Calculated properties

Crystal  Space group  System  Theory  Remark  Oxygen-17 hyperfine interaction tensor eigenvalue closest to zero [MHz]  ¹⁷O HFC principal value Aii (second largest in magnitude) [MHz]  ¹⁷O A-tensor eigenvalue of largest magnitude [MHz]  Core-polarisation term of the isotropic ¹⁷O HFCC [MHz]
rutile GeO2  -  Ga–Ga complex (GaGe–GaGe), charge 0, spin 1, about Cs symmetry, nucleus: O with 2 Ge at 1.96 to 2.02 Å and 1 Ga at 2.08 Å, 3.0 Å from the atom with the most spin  DFT-HSE06  -  35.5  36.3  -154  54.2
HfZrO4  #7  Al–H complex (Al_{Zr}–H_{i}), polar orthorhombic phase, Hf and Zr in alternate (001) planes, charge -1, spin 1/2, about C1 symmetry, nucleus: O with 1 H at 0.98 Å, 1 Al at 1.94 Å, 1 Zr at 2.39 Å and 1 Hf at 2.40 Å, 2.39 Å from the atom with the most spin  DFT-HSE06  this charge is never the stable one  -22.0  -22.3  -24.3  -0.52
monoclinic HfO2  P21/c  La on Hf's site next to Lu on Hf's site, charge -1, spin 1/2, about C1 symmetry, nucleus: O with 3 Hf at 2.13 to 2.21 Å and 1 La at 2.43 Å, 4.45 Å from the atom with the most spin  DFT-HSE06  this charge is never the stable one  -1.18  -1.22  -7.32  1.64
alpha-Al2O3  #167  C–Hf complex (CAl–HfAl), charge +1, spin 1/2, about C3 symmetry, nucleus: O with 1 C at 1.39 Å and 3 Al at 1.96 to 2.21 Å, 1.39 Å from the atom with the most spin, mean of 3 alike  DFT-HSE06  this charge is never the stable one  -22.1  -24.5  -61.3  7.18